Calculated properties

| crystal | symmetry | method | remark | elastic Debye temperature [K] |
|---|---|---|---|---|
| BaCa2O2SrTe2 | P3m1 | GGA-PBEsol | - | 211.0 |
| Cd2GeN4Sn | I-4 | HSE | - | 422.3 |
| FeV2Zn5 | C222 | GGA-PBEsol | doubtful: it relaxed to a cell whose proportions differ from the given one's by over 8% | 331.4 |
| BaP2Pt | P2/m | HSE | - | 278.8 |
| Cs2K2P2Zn | R-3m | SOGGA | - | 162.1 |
| N4TaTi2Zr | Pmm2 | GGA-PBEsol | - | 648.9 |
| MoNi2Zn | P4/mmm | GGA-PBEsol | - | 464.1 |
| Be2GaLiSe4 | I-42m | GGA-PBEsol | - | 329.4 |
| Al2Ga2N3P | Cmm2 | PET-OMAD-S (machine-learned potential) | - | 609.2 |
| AlHNNa | P63mc | GGA-PBEsol | - | 716.2 |
| In3Ti | I4/mmm | GGA-PBEsol | - | 295.4 |
| In2ZnZr | I4/mmm | HSE | - | 323.9 |